DFT results

compound	functional	remark	ZPE-uncorrected reaction energy (electronic energies only) [eV]	Gibbs reaction energy at 200 °C, all gases at 1 bar each [eV]	Gibbs reaction energy at 300 °C, all gases at 1 bar each [eV]	Gibbs reaction energy at 400 °C, all gases at 1 bar each [eV]
reaction NiCp2(g) + 10 O2(g) → Ni(s) + 10 CO2(g) + 5 H2(g)	rev-vdW-DF2	this method missed its lab check, putting depositions too far uphill	-41.59	-44.02	-44.41	-44.82